DFT results

monoclinic ordered GaP<sub>0.625</sub>As<sub>0.375</sub> in Pm by SevenNet-l3i5 (machine-learned potential) => E<sub>form</sub> -0.4 eV per atom
NbMoAs4 in Cm, +1.2% uniaxial strain along [010] by SCAN => calculated electronic band gap 0.0 eV
tetragonal Ca<sub>3</sub>ZrHf<sub>2</sub>O<sub>9</sub> in P4/mmm by r2SCAN meta-GGA (remark: doubtful) => hole conductivity effective mass (directional harmonic mean) 1.321 mₑ
Cu4Mn4PAs3 in Amm2, -1% biaxial strain in the (001) plane by DFT (PBEsol) (remark: not the ground state; doubtful) => total magnetic moment per atom 0.9 μB/atom
orthorhombic SrCaZr<sub>2</sub>O<sub>6</sub> in Imm2 by SevenNet-l3i5 (machine-learned potential) => V/N 14 Å3/atom
cubic indium(III) antimonide in F-43m, cell parameters taken from GaSb by r2SCAN meta-GGA => Poisson's ratio ν<sub>H</sub> in the Hill approximation 0.412, longitudinal wave velocity of the polycrystalline aggregate 4.343 km s⁻¹, shear sound speed (polycrystalline) 1.676 km s⁻¹, Debye temperature from elastic constants 184.6 K; vs measured: unstrained InSb (sphalerite, F-43m): Poisson's ratio = 0.27; unstrained InSb (zincblende, F-43m): Debye temperature = 200 K (0 K)
FeB-type hafnium monosilicide in Pnma, -3% biaxial (001) strain at constant perpendicular cell length by PET-MAD-S 1.6 (machine-learned potential) => elastic strain energy 35.63 meV/atom, mean in-plane stress σ<sub>∥</sub> (positive = tensile) -12.18 GPa
fcc platinum by CHGNet 0.3.0 (machine-learned potential) => longitudinal wave velocity of the polycrystalline aggregate 3.640 km s⁻¹, shear sound speed (polycrystalline) 1.153 km s⁻¹, Debye temperature from elastic constants 156.0 K; vs measured: longitudinal speed of sound = 3.96 km/s (polycrystal, 293 K), transverse speed of sound = 1.67 km/s (polycrystal, 293 K), Debye temperature = 240 K (low-temperature value)